Calculated properties

1. gas-phase ion-pair formation e⁻ + ZrCp(OH)2 → ZrCp(OH)⁺ + OH⁻ + e⁻: PBE0-D3(BJ)//ωB97X-D3(BJ) (remark: not checked against measurements) thermochemical onset at 0 K 9.48 eV
2. gas-phase dissociative ionization e⁻ + GaCl(NMe2) → GaCl⁺ + NMe2 + 2 e⁻: r2SCAN-D4//ωB97X-D3(BJ) (remark: not checked against measurements) thermochemical onset at 0 K 10.67 eV
3. the gas-phase dissociative ionization e⁻ + MoI4 → MoI3 + I⁺ + 2 e⁻: CCSD(T)//ωB97X-D3(BJ) (remark: not checked against measurements; includes a large, rough spin-orbit shift) thermochemical onset at 0 K 12.49 eV
4. dissociative ionization of gas-phase WOBr by electron impact to give WBr⁺ + O + 2e⁻: PBE0-D3(BJ)//ωB97X-D3(BJ) (remark: not checked against measurements) thermochemical onset at 0 K 15.16 eV